* amorphous InGaZnO4 (cooled at 270 K/ps), O atom (bonded to 2 In and 1 Zn; 2.84 Å from the defect) at an O vacancy (charge +2; the missing O was bonded to 1 In, 2 Ga and 1 Zn; nearest metals Ga at 2.1 Å, In at 2.2 Å, Ga at 2.3 Å, Zn at 2.4 Å and Ga at 3.6 Å): LAK on r²SCAN geometries (remark: such values missed their lab check; a learned potential made the glass) C_Q (e²qQ/h) of ¹⁷O 4.87 MHz
* amorphous In-Ga oxide (In:Ga = 2:1), O atom (bonded to 2 In and 1 Ga at 1.81 to 2.18 Å), defect-free, quenched sample 1: r²SCAN with semicore states (remark: such values missed their lab check; a learned potential made the glass) C_Q (e²qQ/h) of ¹⁷O 4.97 MHz
* amorphous Ga-Zn mixed oxide with a molar Ga-to-Zn ratio of 5:1, O atom (bonded to 4 Ga; to 3 Ga without the defect; 2.88 Å from the defect) at an O vacancy holding one H (charge -1; as H on metal; the missing O was bonded to 3 Ga; nearest metals Ga at 1.3 Å, Ga at 2.0 Å, Ga at 2.4 Å, Ga at 3.0 Å and Ga at 3.5 Å): LAK on r²SCAN geometries (remark: such values missed their lab check; a learned potential made the glass; metals trap two of the electrons, and in HSE06 such forms are almost never as stable as charge +1) C_Q (e²qQ/h) of ¹⁷O 4.46 MHz
* In-Ga-Zn oxide (amorphous, 10:1:1 metal atomic ratio), O atom (of a hydroxyl; neighbours In at 2.08 Å (which has 5 O), In at 2.13 Å (6 O); H at 0.970 Å; 0.97 Å from the defect) at interstitial H (charge +1; as a hydroxyl; nearest metals In at 2.5 Å, In at 2.7 Å, Ga at 2.7 Å, In at 2.8 Å and In at 2.9 Å): HSE06 on r²SCAN geometries (remark: such values missed their lab check; a learned potential made the glass; includes a lasting rearrangement of the glass) C_Q (e²qQ/h) of ¹⁷O -5.69 MHz, η_Q 0.84